harmonic transition-state theory on RPBE//rev-vdW-DF2 gives RuHF4* + H* → RuF4* + H2* on RuAl(110) (Al/Ru termination) (remark: only an estimate, as no saddle converged) a log10 of the forward rate constant in s⁻¹ (200 °C, per site at unit coverages) of -1.9, a log10 of the forward rate constant in s⁻¹ (300 °C, per site at unit coverages) of 0.8, a log10 of the forward rate constant in s⁻¹ (400 °C, per site at unit coverages) of 2.7 and a log10 of the backward rate constant in s⁻¹ (300 °C, per site at unit coverages) of -0.4.

harmonic transition-state theory on r2SCAN+rVV10//rev-vdW-DF2 gives the step ZrHCl3* + H* -> ZrCl3* + H2* over Al-terminated D0₂₃ ZrAl3(110) (remark: the same calculation in rev-vdW-DF2 missed its lab check on barriers; a stray imaginary mode, so a lower structure may lie near; no saddle was found on the path) a log10 of the forward rate constant in s⁻¹ (200 °C, per site at unit coverages) of 3.9, a log10 of the forward rate constant in s⁻¹ (300 °C, per site at unit coverages) of 6.4 and a log10 of the forward rate constant in s⁻¹ (400 °C, per site at unit coverages) of 8.2.

harmonic transition-state theory on rev-vdW-DF2 gives the reaction Ir(cod)(Cp)* → Ir(cyclo[CCHCHCHCH])(cod)* + H* on Ir(111) precovered with 1.2 (Cp) per nm² (1.61 nm² cell, cod: 1,5-cyclooctadiene) (remark: this method missed its lab check on clean surfaces' barriers; may be too fast, as any rise to the separated fragments isn't counted) a log10 of the forward rate constant in s⁻¹ (200 °C) of 11.4, a log10 of the forward rate constant in s⁻¹ (300 °C) of 11.6 and a log10 of the forward rate constant in s⁻¹ (400 °C) of 11.7.

harmonic transition-state theory on rev-vdW-DF2 predicts that the reaction H2* → 2 H* on Ru(10-15) precovered with 3.0 tmm per nm² (1.35 nm² cell, tmm: trimethylenemethane) (remark: this method missed its lab check on clean surfaces' barriers; the search may have missed a lower arrangement of the layer; no saddle was found on the path) has a log10 of the forward rate constant in s⁻¹ (200 °C) of 12.6, a log10 of the forward rate constant in s⁻¹ (300 °C) of 12.8, a log10 of the forward rate constant in s⁻¹ (400 °C) of 13.0, a log10 of the backward rate constant in s⁻¹ (300 °C, per site at unit coverages) of 7.7 and a log10 of the reaction probability per collision from the gas (300 °C, if the layer doesn't block it) of -0.1.

harmonic transition-state theory on RPBE//rev-vdW-DF2 predicts that HCHO(ads) → HCO(ads) + H(ads) on Mo(110) at a CO precoverage of 12.5 nm⁻² (lateral cell area: 1.12 nm²) (remark: the barrier may be too high, as the path starts above the reactants' lowest state; the reactant is unbound in this method, so this means little) has a log10 of the forward rate constant in s⁻¹ (200 °C) of 8.7, a log10 of the forward rate constant in s⁻¹ (300 °C) of 9.6 and a log10 of the forward rate constant in s⁻¹ (400 °C) of 10.1.

harmonic transition-state theory on r2SCAN+rVV10//rev-vdW-DF2 gives the CH3CH2OH* → CH2CH2OH* + H* step on the (111) facet of Rh precovered with 1.3 hfac per nm² (1.57 nm² cell, hfac: hexafluoroacetylacetonate) (remark: the same calculation in rev-vdW-DF2 missed its lab check on clean surfaces' barriers; the slab's lower magnetic state isn't used) a log10 of the forward rate constant in s⁻¹ (200 °C) of 6.7, a log10 of the forward rate constant in s⁻¹ (300 °C) of 7.6, a log10 of the forward rate constant in s⁻¹ (400 °C) of 8.3 and a log10 of the backward rate constant in s⁻¹ (300 °C, per site at unit coverages) of 7.4.

harmonic transition-state theory on r2SCAN+rVV10//rev-vdW-DF2 predicts that the reaction TiCpCl3* + SiI3* → TiCpCl2* + SiClI3* on Si/Ti-terminated C54-TiSi2(131) (axes a < b < c) (remark: the same calculation in rev-vdW-DF2 missed its lab check on barriers; only an estimate, as no saddle converged; a reactant or product has no intact minimum) has a log10 of the forward rate constant in s⁻¹ (200 °C, per site at unit coverages) of -7.6, a log10 of the forward rate constant in s⁻¹ (300 °C, per site at unit coverages) of -4.1 and a log10 of the forward rate constant in s⁻¹ (400 °C, per site at unit coverages) of -1.7.

harmonic transition-state theory on optB88-vdW//rev-vdW-DF2 gives the reaction Al(CH3CH(CH2)CH3)(dmap)* → Al(dmap)* + CH3CH(CH2)CH3* on Al-terminated NiAl(100) (dmap: 1-dimethylamino-2-propoxide) (remark: the same calculation in rev-vdW-DF2 missed its lab check on barriers; the saddle has no imaginary mode on a rigid slab) a log10 of the forward rate constant in s⁻¹ (200 °C) of 6.1, a log10 of the forward rate constant in s⁻¹ (300 °C) of 7.2, a log10 of the forward rate constant in s⁻¹ (400 °C) of 7.9 and a log10 of the backward rate constant in s⁻¹ (300 °C, per site at unit coverages) of 4.6.